Computed values

According to r2SCAN, Sr2RhO4 (I4/mmm) has a real part of the dielectric constant at a wavelength of 633 nm of 4.6 and an imaginary permittivity ε″ at 633 nm of 2.4. According to r2SCAN, BaLaPt10 (Pmmm) has a real part of the dielectric constant at a wavelength of 633 nm of -5.7 and an imaginary permittivity ε″ at 633 nm of 25. At the r2SCAN level, SrAg2Ge2 (I4/mmm) shows a real part of the dielectric constant at a wavelength of 633 nm of 1.6 and an imaginary permittivity ε″ at 633 nm of 7.5. At the r2SCAN+rVV10 level, Nd5Bi3 (P63/mcm) shows a real part of the dielectric constant at a wavelength of 633 nm of 4.7 and an imaginary permittivity ε″ at 633 nm of 12.